DFT results

| Crystal | Symmetry | Case | Theory | Remark | Result |
|---|---|---|---|---|---|
| vacancy-ordered double perovskite Rb2ZrCl6 | Fm-3m | neutral Cl interstitial, 36-atom cell | DFT-HSE06 | - | theoretical largest energy gap near the Fermi level 2.683 eV; theoretical E_gap (HOMO-LUMO) 1.531 eV; net spin magnetic moment per cell 1 μB; maximum site-projected spin moment 0.435 μB |
| Ba3ZrRu2O9 | P6_3/mmc | bismuth substitutional on ruthenium (Bi_Ru), 1 in 4 | r2SCAN+D3(BJ) | - | ΔE_sub 1.5 eV |
| Ba2As5P | Cm | - | DFT-PBEsol | - | mean atomic volume 27 Å^3/atom |
| Ba3AuAg3 | - | (100)-cut slab, about 11 Å thick (on the ordered crystal's own axes) | optPBE-vdW | - | density of states within about 0.2 eV of the Fermi energy 0.637 states/eV per atom |
| WAl5 | P6322 | Pt substituting for Al (site 3 of 3), 1 in 30 | SCAN+rVV10 | doubtful: it includes the strain energy of another functional's geometry | ΔE_sub -1.8 eV |
| Si6C5Ge | Pm | neutral silicon monovacancy (V_Si) (site 1 of 6), 24-atom cell | DFT-r2SCAN | doubtful: the average over energy may be far from the value at the Fermi level itself, and can even change the other way | density of states within about 0.4 eV of the Fermi energy 0.051 states/eV per atom |
| ScMoNi6 | Pmm2 | - | DFT-PBEsol | - | density of states within about 0.4 eV of the Fermi energy 0.846 states/eV per atom |
| CrPdAs | Pnma | (010) surface, 7.5 Å film | mBEEF | - | density of states within about 0.2 eV of the Fermi energy 0.535 states/eV per atom; spin polarisation near the Fermi level 18.37 %; maximum site-projected spin moment 3.768 μB |
| RhCoNiAl3 | P4mm | copper substitutional on rhodium (Cu_Rh), 1 in 4 | SevenNet-l3i5 (machine-learned potential) | - | ΔE_sub 1.5 eV |
| NiCu2Al2 | R3m | Sn substituting for Al (next to 6 Al and 6 Cu), 1 in 14 | r2SCAN-L | - | density of states within about 0.4 eV of the Fermi energy 0.483 states/eV per atom |
| Cu3InSe4 | I-42m | (100) surface, 11.2 Å film | r2SCAN+D4 | - | theoretical band gap 0.0 eV |
| TiMoC2 | R-3m | - | PET-OMat-S (machine-learned potential) | - | E_form -0.5 eV atom⁻¹ |
| Ag4Cu4Ti2SeS7 | C2 | close pair | DFT-HSE06 | - | theoretical largest energy gap near the Fermi level 2.471 eV; theoretical E_gap (HOMO-LUMO) 2.471 eV; pair association energy (negative favors association) -0.003 eV |
| fluorite-type PtAl2 | - | molybdenum substitutional on platinum (Mo_Pt), 1 in 16 | DFT-r2SCAN | - | a-axis lattice constant 5.914 Å; ⟨d⟩ from the doped site to its 8 NNs 2.602 Å; relative change in mean atomic volume 0.500 % |
| ZrPt2S6 | C2/m | freestanding sheet, 1 layer | HSE06+D3 | - | average nearest-neighbor distance ⟨dNN⟩ 2.399 Å; thickness between the outermost atoms 2.975 Å; a-axis lattice constant 3.562 Å; cell length b 17.78 Å |
| Li4La3SbO8 | I4mm | - | DFT-r2SCAN | - | E_form -2.6 eV atom⁻¹ |
| NaCl-type SrO | - | iridium substitutional on strontium (Ir_Sr), 1 in 27 | B3PW91 | - | theoretical E_gap (HOMO-LUMO) 1.711 eV; net spin magnetic moment per cell 1 μB; maximum site-projected spin moment 0.796 μB |
| Al5As3Sb2 | R3m | (11-20) surface, 6.2 Å film | HISS+SOC | - | theoretical smallest direct gap 0.889 eV |
| Sc3Pd2 | R-3 | tungsten substitutional on scandium (W_Sc) (10-fold site), 1 in 18 | DFT-HSE06 | - | density of states within about 0.4 eV of the Fermi energy 0.729 states/eV per atom |
| Ru2Co7Cu7 | P3m1 | iron substitutional on cobalt (Fe_Co) (site 6 of 7), 14.3% Fe | DFT-r2SCAN | - | a-axis lattice constant 2.551 Å; lattice constant c 33.15 Å; ⟨d⟩ from the doped site to its 12 NNs 2.564 Å; relative change in mean atomic volume 0.583 % |
| In2Ga2S3Se | Cm | freestanding sheet, 1 layer | rev-vdW-DF2 | doubtful | electron affinity (EA) 4.6 eV |
| RuNi3GeSi3 | R3 | - | DFT-PBEsol | - | density of states within about 0.4 eV of the Fermi energy 0.336 states/eV per atom |
| AgZn2AlO4 | I-42m | nitrogen substitutional on oxygen (N_O), 1 in 20 | DFT-r2SCAN | - | a-axis lattice constant 4.813 Å; lattice constant c 8.376 Å; ⟨d⟩ from the doped site to its 3 NNs 1.923 Å; relative change in mean atomic volume 0.092 % |
| Lu4Zr3O12 | P-1 | neutral zirconium monovacancy (V_Zr) (site 1 of 2), 38-atom cell | DFT-r2SCAN | doubtful: two programs disagree under PBEsol | net spin magnetic moment per cell 4 μB; maximum site-projected spin moment 0.753 μB |